Computed values

LDA+U predicts that VO2(B) has a net spin moment of 0.3 μ_B/atom.
PET-OMat-S (machine-learned potential) predicts that ψ-In2Au3 (+1% strain along the [11-20] axis, no transverse cell relaxation) has a strain energy per atom of 0.528 meV/atom and an axial stress under uniaxial loading (tensile positive) of 0.760 GPa.
DFT-PBEsol gives Nb2AsP (P-6m2) a V/N of 16 Å³/atom.
DFT-PBE gives Al2GaB2N5 (No. 160) a vt (polycrystal) of 5.082 km s⁻¹ and a ΘD (elastic) of 812.7 K.
DFT (LDA) predicts that Pb2Si3C4Ge (No. 156) has a density of states within about 0.2 eV of the Fermi energy of 0.152 states/eV per atom.
GW (G₀W₀@PBE) predicts that ordered AlP0.5As0.5 (No. 115) (under +4.5% shear between [001] and [110]) has a calculated minimum direct band gap of 1.929 eV.
MACE-MPA-0 (machine-learned potential) gives TaAs (No. 109) a bulk modulus B of 200 GPa.
optB88-vdW predicts that LiBiCl4 (C2/m) has a wavenumber of the lowest-lying optical phonon at the Brillouin zone centre (negative if imaginary) of 65.63 1/cm.
DFT-r2SCAN predicts that Zn2Na2O3 (No. 14) (-3.6% equibiaxial strain in (100), other strain components zero) has a calculated minimum direct band gap of 1.733 eV.
DFT-PBE gives CdY2P2Br2 (No. 160) ((0001) biaxial strain, ε = -0.75%) a strain energy per atom of 0.970 meV/atom and a half-trace of the in-plane stress tensor (compression negative) of -0.629 GPa.
HSE06@PBE predicts that Zr2SnSiO8 (I-4m2) (+2% biaxial strain in the (001) plane, other dimensions held) has a calculated electronic band gap of 5.0 eV.
SevenNet-0 (machine-learned potential) predicts that CuCo7Nb4 (No. 10) has a ΔEf of -0.1 eV/atom.
BLYP gives ordered NbAs0.25P0.75 (No. 5) ((001) biaxial strain, ε = +2.4%) a V/N of 18 Å³/atom.
SevenNet-0 (machine-learned potential) gives Ni2CoMgC (No. 123) a ΔEf of -0.1 eV/atom.
DFT-PBEsol predicts that NiV2O6 (P-1) (-2% uniaxial strain along [001]) has a largest local spin magnetic moment μ_spin of 1.373 μB, a strain energy per atom of 1.991 meV/atom and an axial stress under uniaxial loading (tensile positive) of -3.046 GPa.
DFT-PBE gives Pd3NiGe4 (Pm) (at 2.5 GPa) a density of states within about 0.2 eV of the Fermi energy of 0.304 states/eV per atom.